1. alpha-MoSi2 [I4/mmm], temperature: 300: DFT (r2SCAN) four-phonon (4ph) share of scattering among the phonons responsible for heat transport at 300 K from the Peierls–Boltzmann equation in r2SCAN 7.0 %, phonon MFP at 50% of cumulative κL at 300 K from the Boltzmann transport equation with r2SCAN 44.5 nm